Calculated properties

single Re atom on free-standing monolayer 1H-WSe$_2$ with one Se of the top layer substituted by O by HSE06+rVV10 on r²SCAN+rVV10 geometries (remark: the same calculation in r2SCAN+rVV10 missed its lab check) → energy at the penetration transition state, referenced to the free atom -1.22 eV, relative energy of the pass-through transition state (zero: adatom on pristine sheet) -0.66 eV
free-standing defect-free H-phase WSe$_2$ monolayer with one Ta adatom, at 2% biaxial tensile strain by r²SCAN+rVV10 (remark: this method missed its lab check; the top is a crossing of two electronic states) → energy at the penetration transition state, referenced to the free atom -1.78 eV, saddle-point energy for Ta permeation through the sheet, relative to bulk Ta 6.52 eV
one Br atom on free-standing monolayer h-BN with a four-atom hole (one N and its three neighbours) by r²SCAN+rVV10 (remark: r2SCAN+rVV10 missed the one such barrier measured; bonds of the sheet break open; the top is no saddle, but the path's highest minimum) → E$_{TS}$ for permeation (relative to the free atom) -2.33 eV, transition-state energy for passing through the sheet, relative to ½ Br$_2$ -1.17 eV, energy at the transition state for passing through, with respect to adsorption on the pristine sheet -1.81 eV
one Hf atom on free-standing single-layer 1H-MoS$_2$ with a lone substitutional Re on one Mo position by r²SCAN+rVV10 (remark: this method missed its lab check) → energy at the penetration transition state, referenced to the free atom -2.33 eV, saddle-point energy for Hf permeation through the sheet, relative to bulk Hf 4.36 eV, relative energy of the pass-through transition state (zero: adatom on pristine sheet) 0.47 eV
one S atom on free-standing monolayer h-BN with a four-atom hole (one B and its three neighbours) by RPBE-D3(0) on r²SCAN+rVV10 geometries (remark: r2SCAN+rVV10 missed the one such barrier measured; bonds of the sheet break open; partly strain, at r2SCAN+rVV10's lattice constant) → E$_{TS}$ for permeation (relative to the free atom) -4.33 eV, energy at the transition state for passing through, with respect to adsorption on the pristine sheet -3.61 eV
one Sc atom on free-standing monolayer h-BN with a 21.8° tilt boundary of pentagons and heptagons, with N-N bonds by RPBE on r²SCAN+rVV10 geometries (remark: the same calculation in r2SCAN+rVV10 missed its lab check; the highest hop lies on one face, not in the crossing) → energy at the penetration transition state, referenced to the free atom 0.78 eV, relative energy of the pass-through transition state (zero: adatom on pristine sheet) 0.72 eV
one V atom on free-standing monolayer 1H-MoTe2 with one Te vacancy in the upper face by r²SCAN+rVV10 (remark: this method missed its lab check; the top is a crossing of two electronic states) → energy at the penetration transition state, referenced to the free atom -1.94 eV, saddle-point energy for V permeation through the sheet, relative to bulk V 2.97 eV, relative energy of the pass-through transition state (zero: adatom on pristine sheet) -0.09 eV
single Y atom on freestanding h-BN monolayer with a 21.8° tilt grain boundary of pentagon-heptagon (5-7) pairs containing N-N bonds by rev-vdW-DF2 on r²SCAN+rVV10 geometries (remark: the same calculation in r2SCAN+rVV10 missed its lab check; the highest hop lies on one face, not in the crossing) → energy at the penetration transition state, referenced to the free atom -0.31 eV, relative energy of the pass-through transition state (zero: adatom on pristine sheet) 0.26 eV
one S atom on free-standing monolayer 1H-WS2 with two S vacancies, one in each face and as close as they can be by HSE06-D3(BJ) on r²SCAN+rVV10 geometries (remark: r2SCAN+rVV10 missed the one such barrier measured; bonds of the sheet break open; changing places with one of the sheet's atoms may be far easier; partly strain, at r2SCAN+rVV10's lattice constant) → E$_{TS}$ for permeation (relative to the free atom) -3.23 eV, energy at the transition state for passing through, with respect to adsorption on the pristine sheet -1.30 eV
single H atom on a pristine freestanding 1H-MoS$_2$ monolayer by rev-vdW-DF2 on r²SCAN+rVV10 geometries (remark: r2SCAN+rVV10 missed the one such barrier measured; partly strain, at r2SCAN+rVV10's lattice constant) → E$_{TS}$ for permeation (relative to the free atom) 0.12 eV, transition-state energy for passing through the sheet, relative to ½ H$_2$ 2.54 eV
one Si guest atom on free-standing monolayer h-BN containing a four-atom pore (one N site and its three neighbours) whose 6 rim atoms each bear one H by RPBE-D3(0) on r²SCAN+rVV10 geometries (remark: r2SCAN+rVV10 missed the one such barrier measured; partly strain, at r2SCAN+rVV10's lattice constant) → E$_{TS}$ for permeation (relative to the free atom) 0.49 eV, energy at the transition state for passing through, with respect to adsorption on the pristine sheet 1.15 eV
one Cs atom on free-standing monolayer 1H-WSe2 with a vacancy of one W and three of its Se neighbours (cut from the upper face) by rev-vdW-DF2 on r²SCAN+rVV10 geometries (remark: the same calculation in r2SCAN+rVV10 missed its lab check; the saddle is unconfirmed) → energy at the penetration transition state, referenced to the free atom 1.41 eV, relative energy of the pass-through transition state (zero: adatom on pristine sheet) 2.53 eV